Simulation summary

mercury(II) cyanamide (space group P2$_{1}$/c) was studied in optPBE-vdW, where its E$_{onset}$ (α = 10 μm⁻¹) equals 2.865 eV, its reflectance R at λ = 589 nm equals 19.20 %, its optical constant n at 589 nm equals 2.559, its extinction coefficient κ (λ = 589 nm) equals 0.046, its optical constant n at 193 nm equals 2.069 and its extinction coefficient κ (λ = 193 nm) equals 1.225.

montroydite (mercury(II) oxide) was studied in rev-vdW-DF2, where its E$_{onset}$ (α = 10 μm⁻¹) equals 2.462 eV, its reflectance R at λ = 589 nm equals 23.80 %, its optical constant n at 589 nm equals 2.880, its extinction coefficient κ (λ = 589 nm) equals 0.253, its optical constant n at 193 nm equals 2.058 and its extinction coefficient κ (λ = 193 nm) equals 1.199. Measurements on HgO (Pnma) find a refractive index of 2.37 (yellow).